First-principles data

Within LDA, C6H4Br2S (space group P21/c) (at 1 GPa) (remark: doubtful) is found to have an average electron effective mass of 5.23 m0.
Within HSE06+D3, Ga4Al4Te3SeS4 (space group P3m1) (-4.5% uniaxial strain along [11-20], other dimensions held) is found to have an average electron effective mass of 0.49 m0.
zirconium disulphide (ZrS2) (space group P63mc, no. 186) ((0001) plane strained biaxially by -0.5%) was studied in HSE06+D3 (remark: doubtful: differences from other cells or methods may come from unequal k-meshes, smearings or other settings), where its average electron effective mass equals 0.70 m0.
Within LDA, carbon dioxide-I (+3% [110] uniaxial strain, lateral dimensions fixed) is found to have an average electron effective mass of 1.58 m0.
Within LDA, titanium iridium rhodium arsenide (Ti4IrRh3As4) (space group P-43m, no. 215) is found to have an average electron effective mass of 0.57 m0.
Within r²SCAN, Ag5Cl4H (space group I4/mmm, no. 139) is found to have an average electron effective mass of 0.32 m0.
Ce2HfO6 (space group P-3m1) (-3% uniaxial strain along [0001], other dimensions held) was studied in PBEsol (remark: doubtful), where its average electron effective mass equals 4.02 m0.
zirconium orthogermanate (ZrGeO4) (space group P21/c, no. 14) was studied in SCAN (remark: doubtful: the result may have an error that comes from the set-up or the analysis), where its average electron effective mass equals 0.78 m0.
Mg5TeSe4 (space group Immm) (+1% biaxial strain in the (100) plane) was studied in mTASK, where its average electron effective mass equals 0.35 m0.
titanium ruthenium oxide (TiRuO3) (space group R3c, no. 161) was studied in PBEsol, where its average electron effective mass equals 0.88 m0.
cesium tantalum oxide (Cs3TaO4) (space group I-42m, no. 121) was studied in MN15-L, where its average electron effective mass equals 0.54 m0.
Br8C10 (space group P21/c, no. 14) was studied in r2SCAN+D3(BJ)-ATM, where its average electron effective mass equals 1.66 m0.
Within HISS, C4H10F4GeS2 (space group P21/c, no. 14) (under 4.5 GPa pressure) is found to have an average electron effective mass of 1.62 m0.
Ba2ZnWO6 (space group Fm-3m) was studied in r2SCAN+rVV10, where its average electron effective mass equals 1.48 m0.
2H-copper(I) gallium oxide (space group P63/mmc, no. 194) (ε_[0001] = +2%, uniaxial) was studied in PBEsol+D3(BJ), where its average electron effective mass equals 0.44 m0.
AgAl3P2Se2 (space group P-4m2) was studied in HSE06, where its average electron effective mass equals 0.39 m0.
Within HSE06+D3, magnesium cadmium iodide (Mg2CdI6) (space group C2/m, no. 12) (under 2 GPa pressure) is found to have an average electron effective mass of 0.55 m0.
Within HSE06+D3(BJ), C54H58Si2 (space group P-1) (remark: doubtful) is found to have an average electron effective mass of 1.59 m0.
trilithium vanadate (Li3VO4) (space group I-42m, no. 121) was studied in HSE06 (remark: doubtful), where its average electron effective mass equals 4.14 m0.
Within r²SCAN, LuScB2O6 (space group R-3) is found to have an average electron effective mass of 1.87 m0.
Within LDA, Ba3SnO5 (space group P-43m) is found to have an average electron effective mass of 0.40 m0.
Within PBEsol, Pb3S6Te2Zn5 (space group P3m1, no. 156) (lattice fixed to that of Cd3Zn5S6Te2) is found to have an average electron effective mass of 0.58 m0.
monoclinic indium orthoniobate ((001) plane strained biaxially by -1%) was studied in r²SCAN, where its average electron effective mass equals 1.21 m0.
Within PBEsol, strontium lead telluride (SrPb5Te6) (space group C2/m, no. 12) (lattice fixed to that of SrCa5Te6) is found to have an average electron effective mass of 0.14 m0.
Within r²SCAN, aluminum tin tantalum oxide (AlSn2TaO6) (space group Fm-3m, no. 225) is found to have an average electron effective mass of 0.26 m0.
2H-CuO2Y ((10-10) plane strained biaxially by +2.4%) was studied in LAK, where its average electron effective mass equals 0.74 m0.
Within HSE06, LuInSe2 (space group R-3m) is found to have an average electron effective mass of 0.90 m0.
Within WC, GaAl2N3 (space group P3m1) (remark: doubtful) is found to have an average electron effective mass of 0.25 m0.
Within rev-vdW-DF2, As4O7S (space group P-1, no. 2) is found to have an average electron effective mass of 1.53 m0.
Within r²SCAN, Ga3Al5P7As (space group R3m) (+0.75% biaxial strain in the (0001) plane) is found to have an average electron effective mass of 0.37 m0.
indium aluminum gallium antimonide (InAl2Ga2Sb5) (space group Cc, no. 9) was studied in PBEsol, where its average electron effective mass equals 0.03 m0.
Within PBEsol, strontium nickel hydride (SrNiH6) (space group R-3m, no. 166) is found to have an average electron effective mass of 0.39 m0.